Simulation summary

hafnium titanium nitride (HfTiN2) (Pmmn, #59), (010) surface, 6.6 Å film | DFT (PBE) | work function: 2.26 eV
titanium niobium silicide (TiNbSi4) (P21/m, #11), (010) surface, 5.4 Å film | DFT (PBE) | work function: 4.65 eV